{"compound": "the gas-phase oxidative addition Rh(C2H4)2(acac) + CH3CH2I → Rh(C2H4)2(C2H5)(acac)I", "system": "acac: acetylacetonate", "method": "PBE0-D3(BJ)//ωB97X-D3(BJ)", "remark": "the same calculation in ωB97M-V missed its lab check on transition metals' reaction enthalpies", "reaction enthalpy at 298 K [kJ/mol]": -2.6}
{"compound": "the gas-phase reaction Ru(EtCp)(dmpd) + SiH(NH2)3 → RuH(EtCp) + Si(NH2)3(CH(C(CH2)(CH3))2)", "system": "second reactant: a molecular model of a hydride on nitride; surface modeled: silicon nitride; dmpd: 2,4-dimethylpentadienyl", "method": "PBE0-D3(BJ)//ωB97X-D3(BJ)", "remark": "not checked against measurements", "reaction enthalpy at 298 K [kJ/mol]": 294.6}
{"compound": "ligand exchange between RuF5 and SiH3N(CH3)2 to give Ru(N(CH3)2)F4 and SiH3F in the gas phase", "method": "CCSD(T)//ωB97X-D3(BJ)", "remark": "not checked against measurements", "reaction enthalpy at 298 K [kJ/mol]": -260.6}
{"compound": "the gas-phase protolysis MoO2(acac)2 + (CH3)3CNH2 → MoO2((CH3)3CNH)(acac) + Hacac", "system": "Hacac: acetylacetone (enol), acac: acetylacetonate", "method": "PW6B95-D3(BJ)//ωB97X-D3(BJ)", "remark": "the same calculation in ωB97M-V missed its lab check on transition metals' reaction enthalpies", "reaction enthalpy at 298 K [kJ/mol]": 56.3}
{"compound": "gas-phase protolysis Pt(CH3)2(cod) + H2O2 → Pt(CH3)(OOH)(cod) + CH4", "system": "cod: 1,5-cyclooctadiene", "method": "r²SCAN-D4//ωB97X-D3(BJ)", "remark": "the same calculation in ωB97M-V missed its lab check on transition metals' reaction enthalpies", "reaction enthalpy at 298 K [kJ/mol]": -68.0}
{"compound": "gas-phase protolysis Mo((CH3)3CN)2(N(CH3)2)2 + CH3OH → Mo((CH3)3CN)2(N(CH3)2)(CH3O) + HN(CH3)2", "method": "ωB97M-V//ωB97X-D3(BJ)", "remark": "this method missed its lab check on transition metals' reaction enthalpies", "reaction enthalpy at 298 K [kJ/mol]": -26.0, "Gibbs energy of reaction at 100 °C and 1 bar [kJ/mol]": -27.9, "Gibbs energy of reaction at 200 °C and 1 bar [kJ/mol]": -28.4, "Gibbs energy of reaction at 300 °C and 1 bar [kJ/mol]": -28.9, "Gibbs energy of reaction at 400 °C and 1 bar [kJ/mol]": -29.4}
{"compound": "the gas-phase ligand exchange CuI + Al(C2H5)3 → Cu(C2H5) + Al(C2H5)2I", "method": "r²SCAN-D4//ωB97X-D3(BJ)", "remark": "not checked against measurements", "reaction enthalpy at 298 K [kJ/mol]": 0.7}
{"compound": "the gas-phase protolysis Co(CH2CHCH2)(CO)3 + CH3CH(CH3)OH → Co(CH3CH(CH3)O)(CO)3 + CH3CHCH2", "method": "r²SCAN-D4//ωB97X-D3(BJ)", "remark": "the same calculation in ωB97M-V missed its lab check on transition metals' reaction enthalpies", "reaction enthalpy at 298 K [kJ/mol]": 68.8}
{"compound": "gas-phase ligand exchange Ti(N(CH3)2)4 + Al(CH3)2Cl → Ti(N(CH3)2)3Cl + Al(N(CH3)2)(CH3)2", "method": "r²SCAN-D4//ωB97X-D3(BJ)", "remark": "not checked against measurements", "reaction enthalpy at 298 K [kJ/mol]": -36.2}
{"compound": "bimolecular gas-phase insertion step GeH2 + SiHCl3 → GeH3SiCl3", "method": "CCSD(T)//ωB97X-D3(BJ)", "reaction enthalpy at 298 K [kJ/mol]": -177.8}
{"compound": "addition channel of the gas-phase VOCl3 + BCl3 reaction leading to V(BCl2O)Cl4", "method": "ωB97M-V//ωB97X-D3(BJ)", "remark": "not checked against measurements", "reaction enthalpy at 298 K [kJ/mol]": 53.9, "Gibbs energy of reaction at 100 °C and 1 bar [kJ/mol]": 113.8, "Gibbs energy of reaction at 200 °C and 1 bar [kJ/mol]": 131.2, "Gibbs energy of reaction at 300 °C and 1 bar [kJ/mol]": 148.6, "Gibbs energy of reaction at 400 °C and 1 bar [kJ/mol]": 166.0}
{"compound": "the gas-phase reaction Hf(CH3O)(MeCp)2(CH3) + Si(O)(OSiH3)2 → Hf(OSi(OSiH3)2(cyclo[C(CH3)CHCHCHCH]))(CH3O)(MeCp)(CH3)", "system": "second reactant: a molecular model of a silanone, which is an Si=O; surface modeled: silica", "method": "PBE0-D3(BJ)//ωB97X-D3(BJ)", "remark": "not checked against measurements", "reaction enthalpy at 298 K [kJ/mol]": -246.4}
{"compound": "the gas-phase protolysis ZrF4 + (CH3)3CNH2 → Zr((CH3)3CNH)F3 + HF", "method": "PBE0-D3(BJ)//ωB97X-D3(BJ)", "remark": "the same calculation in ωB97M-V missed its lab check on transition metals' reaction enthalpies", "reaction enthalpy at 298 K [kJ/mol]": 92.9}
{"compound": "gas-phase insertion Ni(tmeda)Cl2 + SiF2 → Ni(SiClF2)(tmeda)Cl", "system": "tmeda: tetramethylethylenediamine", "method": "PW6B95-D3(BJ)//ωB97X-D3(BJ)", "remark": "the same calculation in ωB97M-V missed its lab check on transition metals' reaction enthalpies", "reaction enthalpy at 298 K [kJ/mol]": -134.5}
{"compound": "gas-phase ligand exchange Ni(tmeda)Cl2 + SiH3N(CH3)2 → Ni(N(CH3)2)(tmeda)Cl + SiH3Cl", "system": "tmeda: tetramethylethylenediamine", "method": "PBE0-D3(BJ)//ωB97X-D3(BJ)", "remark": "not checked against measurements", "reaction enthalpy at 298 K [kJ/mol]": 106.2}
{"compound": "gas-phase protonolysis CpIn + HI → InI + CpH", "method": "PW6B95-D3(BJ)//ωB97X-D3(BJ)", "reaction enthalpy at 298 K [kJ/mol]": -42.4}
{"compound": "gas-phase silylation MoCp2Cl2 + SiH4 → Mo(SiH3)CpCl2 + CpH", "method": "PW6B95-D3(BJ)//ωB97X-D3(BJ)", "remark": "not checked against measurements", "reaction enthalpy at 298 K [kJ/mol]": 114.9}
{"compound": "gas-phase abstraction Rh(EtCp)(CO)2 + Cl → Rh(cyclo[C(CH2CH2)CHCHCHCH])(CO)2 + HCl", "method": "ωB97M-V//ωB97X-D3(BJ)", "remark": "this method missed its lab check on transition metals' reaction enthalpies", "reaction enthalpy at 298 K [kJ/mol]": -8.0, "Gibbs energy of reaction at 100 °C and 1 bar [kJ/mol]": -19.9, "Gibbs energy of reaction at 200 °C and 1 bar [kJ/mol]": -23.5, "Gibbs energy of reaction at 300 °C and 1 bar [kJ/mol]": -27.2, "Gibbs energy of reaction at 400 °C and 1 bar [kJ/mol]": -31.0}
{"compound": "gas-phase oxidative-addition reaction [Ir(acac)(CO)2] + PH3 → [IrH(acac)(PH2)(CO)2]", "system": "acac: acetylacetonate", "method": "PW6B95-D3(BJ)//ωB97X-D3(BJ)", "remark": "the same calculation in ωB97M-V missed its lab check on transition metals' reaction enthalpies", "reaction enthalpy at 298 K [kJ/mol]": -6.7}
{"compound": "gas-phase protolysis Cu(iPr-amd) + CH3CH(CH3)OH → Cu(CH3CH(CH3)O) + HiPr-amd", "system": "HiPr-amd: N,N'-diisopropylacetamidine, iPr-amd: N,N'-diisopropylacetamidinate", "method": "PBE0-D3(BJ)//ωB97X-D3(BJ)", "remark": "the same calculation in ωB97M-V missed its lab check on transition metals' reaction enthalpies", "reaction enthalpy at 298 K [kJ/mol]": 49.7}
{"compound": "the gas-phase abstraction Nb(CH3)3Cl2 + NH2 → Nb(CH2)(CH3)2Cl2 + NH3", "method": "CCSD(T)//ωB97X-D3(BJ)", "remark": "the same calculation in ωB97M-V missed its lab check on transition metals' reaction enthalpies; a species has a lower, rearranged form", "reaction enthalpy at 298 K [kJ/mol]": -40.3}
{"compound": "gas-phase abstraction ScCp2Cl + SiCl3 → ScCp2 + SiCl4", "method": "PBE0-D3(BJ)//ωB97X-D3(BJ)", "remark": "the same calculation in ωB97M-V missed its lab check on transition metals' reaction enthalpies", "reaction enthalpy at 298 K [kJ/mol]": 31.9}
{"compound": "the gas-phase protolysis AlH(CH3)2 + PH3 → Al(CH3)2(PH2) + H2", "method": "PW6B95-D3(BJ)//ωB97X-D3(BJ)", "reaction enthalpy at 298 K [kJ/mol]": -38.6}
{"compound": "gas-phase abstraction Hf(N(CH3)2)3Cp + H → Hf(CH3NCH2)(N(CH3)2)2Cp + H2", "method": "r²SCAN-D4//ωB97X-D3(BJ)", "remark": "the same calculation in ωB97M-V missed its lab check on transition metals' reaction enthalpies", "reaction enthalpy at 298 K [kJ/mol]": -77.2}